Calculated properties

low-density amorphous InGaZnO4 (5.53 g/cm³), O atom (bonded to 1 In and 2 Zn; 2.83 Å from the defect) at interstitial H (charge -1; as H on metal; nearest metals Zn at 1.6 Å, Zn at 1.7 Å, In at 2.3 Å, Ga at 3.3 Å and Zn at 3.5 Å); r²SCAN (remark: such values missed their lab check; a learned potential made the glass; usually not the lowest form at this charge); quadrupole coupling C_Q of ¹⁷O: 4.33 MHz; field-gradient asymmetry η: 0.82